With PBE, we obtain for TaNbO4 (space group No. 65) (at 3 gigapascals) a density of states within about 0.2 eV of the Fermi energy of 0.469 states/eV per atom.

With RPBE, we obtain for TiVO4 (space group No. 65) (-3% [010] uniaxial strain, lateral dimensions fixed) a density of states within about 0.2 eV of the Fermi energy of 0.543 states/eV per atom, a spin polarization around the Fermi energy of 99.93 % and a maximum site-projected spin moment of 0.950 μ_B.

With rev-vdW-DF2, we obtain for CuSn3O4 (space group No. 99) (+3% biaxial strain parallel to (001)) a density of states within about 0.2 eV of the Fermi energy of 0.252 states/eV per atom, an E_strained − E_unstrained of 16.12 meV per atom and an average of the two in-plane principal stresses (tension taken as positive) of 5.091 GPa.

With LDA, we obtain for GeSc2S2Te2 (space group No. 160) a density of states within about 0.2 eV of the Fermi energy of 0.775 states/eV per atom.

Calculations on CaTiCd4Sb4 (space group No. 10) (-2.4% strain applied along the [010] axis) with PBEsol yield a density of states within about 0.2 eV of the Fermi energy of 0.417 states/eV per atom, a spin polarization around the Fermi energy of 78.54 %, a maximum site-projected spin moment of 1.299 μ_B, an E_strained − E_unstrained of 2.114 meV per atom and a σ (uniaxial, tension positive) of -0.997 GPa.

With PBEsol, we obtain for TaNb3N4 (space group No. 166) (at 1.5 gigapascals) a density of states within about 0.2 eV of the Fermi energy of 0.437 states/eV per atom.

With MS2, we obtain for NbW (space group No. 166) a density of states within about 0.2 eV of the Fermi energy of 1.137 states/eV per atom and a mean Fermi speed of 4.919 10⁵ m/s.

Calculations on B2 RuAl (+3% biaxial strain parallel to (001)) with PBEsol yield a density of states within about 0.2 eV of the Fermi energy of 0.786 states/eV per atom, a mean Fermi speed of 5.543 10⁵ m/s, an E_strained − E_unstrained of 24.45 meV per atom and an average of the two in-plane principal stresses (tension taken as positive) of 9.715 GPa.

With PBEsol, we obtain for Ga2AlInAsBi3 (space group No. 8) (cell parameters taken from Ga2AlInAsSb3) (remark: doubtful) a density of states within about 0.2 eV of the Fermi energy of 0.056 states/eV per atom.

Calculations on K2TaBiO6 (space group No. 123) (at 10 gigapascals) with PBE (remark: doubtful) yield a density of states within about 0.2 eV of the Fermi energy of 0.077 states/eV per atom.

With PBE, we obtain for TiNbGe4 (space group No. 38) (cell parameters taken from TiNbSi4) a density of states within about 0.2 eV of the Fermi energy of 0.497 states/eV per atom.

Calculations on TiSi (space group Cmmm) (+1% biaxial strain in the (100) plane) with PBEsol yield a density of states within about 0.2 eV of the Fermi energy of 0.555 states/eV per atom, an E_strained − E_unstrained of 1.686 meV per atom and an average of the two in-plane principal stresses (tension taken as positive) of 1.994 GPa.

With PBE+D4, we obtain for Hg2Ga2SSe3 (space group No. 156) (cell parameters taken from In2Ga2SSe3) a density of states within about 0.2 eV of the Fermi energy of 0.570 states/eV per atom.

Calculations on CuBiTe2 (space group No. 156) with PBE yield a density of states within about 0.2 eV of the Fermi energy of 0.400 states/eV per atom and a mean Fermi speed of 4.059 10⁵ m/s.

Calculations on a sheet of NbSnS4 with PBEsol yield a density of states within about 0.2 eV of the Fermi energy of 0.452 states/eV per atom.

Calculations on VTaC2 (space group No. 166) with PBE yield a density of states within about 0.2 eV of the Fermi energy of 0.419 states/eV per atom and a mean Fermi speed of 4.801 10⁵ m/s.

With r2SCAN, we obtain for tetragonal BaFe2As2 (+2.4% (001) biaxial strain, out-of-plane dimension fixed) a density of states within about 0.2 eV of the Fermi energy of 0.592 states/eV per atom.

Calculations on Sr2TiMnO6 (space group No. 123) (-0.8% biaxial strain parallel to (001)) with PBEsol (remark: not the ground state; doubtful) yield a density of states within about 0.2 eV of the Fermi energy of 0.073 states/eV per atom and a spin polarization around the Fermi energy of 98.88 %.

Calculations on AgHgIn6 (space group No. 187) (-0.5% biaxial strain parallel to (0001)) with PBE yield a density of states within about 0.2 eV of the Fermi energy of 0.414 states/eV per atom, an E_strained − E_unstrained of 0.275 meV per atom and an average of the two in-plane principal stresses (tension taken as positive) of -0.272 GPa.

Calculations on Ti2Cl3I3 (space group No. 6) with vdW-DF-cx (remark: doubtful) yield a density of states within about 0.2 eV of the Fermi energy of 0.467 states/eV per atom.

With PBEsol, we obtain for rock-salt InN (space group Fm-3m) a density of states within about 0.2 eV of the Fermi energy of 0.009 states/eV per atom.

Calculations on KCu2Se2 (space group No. 139) (at 1.5 gigapascals) with RPBE yield a density of states within about 0.2 eV of the Fermi energy of 0.645 states/eV per atom.

Calculations on TiGaSb (space group No. 43) with LDA yield a density of states within about 0.2 eV of the Fermi energy of 0.387 states/eV per atom.

With LDA, we obtain for SnTiSe2Te2 (space group No. 156) (remark: doubtful: it relaxed to a cell whose proportions differ from the given one's by over 8%) a density of states within about 0.2 eV of the Fermi energy of 0.682 states/eV per atom.